r²SCAN predicts that the F interstitial paired with a Lu substitutional on Hf in monoclinic HfO2 (charge state -2) (remark: such values missed their lab check, which had only other elements) has a Hf 4f XPS binding energy shift from the pristine host (initial-state approximation, one atom 2.8 Å away from the defect center) of -0.36 eV and a Hf 4f XPS binding energy shift from the pristine host (initial-state approximation, one atom 3.2 Å away from the defect center) of -0.28 eV.